Simulation summary

According to HISS, N_O in a-InGaZnO₄ (cooling rate 3 K/ps) (O site, original bond lengths 1.82 Å (Ga), 1.91 Å (Zn), 2.07 Å (In)) (remark: a learned potential made the glass; not checked against measurements, and a related check on crystals missed; a single hole may be bound too weakly; one site in one model) has an effective correlation energy U_eff of 1.15 eV.